DFT results

TiSi2 (space group #70), Ga randomly substituted for Si, 2.9 per 100 lattice sites, or 4% of the Si sites; r²SCAN on PBEsol geometries; g(E_F), electronic density of states per atom at the Fermi level 0.37 states/(eV atom)
NiAl (space group Pm-3m), randomly placed Cu atoms on Ni sites, 25.0 per 100 lattice sites, or 50% of the Ni sites; GGA-PBEsol; g(E_F), electronic density of states per atom at the Fermi level 0.22 states/(eV atom)
Ir (space group Fm-3m), randomly placed Ta atoms on Ir sites, 5.8 per 100 lattice sites; GGA-PBEsol; g(E_F), electronic density of states per atom at the Fermi level 0.85 states/(eV atom)
Mo (space group #229), Br randomly substituted for Mo, 6.0 per 100 lattice sites; LDA on PBEsol geometries; g(E_F), electronic density of states per atom at the Fermi level 0.64 states/(eV atom)
Nb3Al (space group Pm-3n), free-standing 0.46 nm diameter [110] nanowire, 7 atoms per repeat, as Al2Nb5; r²SCAN (remark: magnetic here, unlike the bulk, perhaps spuriously); broadened density of states at the Fermi level (E_F in the band gap) 0.0244 states/(eV atom)
ScAl2 (space group #227), freestanding 2.84 nm thick membrane with (111) surface orientation, made, 25 atomic layers, both faces Al-terminated and cut 1.64 Å above the next Sc layer; r²SCAN; g(E_F), electronic density of states per atom at the Fermi level 0.504 states/(eV atom)
WC (space group #187), Cu randomly substituted for W, 2.9 per 100 lattice sites, or 6% of the W sites; r²SCAN on PBEsol geometries; g(E_F), electronic density of states per atom at the Fermi level 0.20 states/(eV atom)